Calculated properties

[DFT (r2SCAN)] monoclinic Mg2RuSi2 (C2/m): worst-axis ρ_0λ = 26.0 ×10⁻¹⁶ Ω m²
[DFT (r2SCAN)] tetragonal Cr3GeN (P-4m2): worst-axis ρ_0λ = 29.3 ×10⁻¹⁶ Ω m²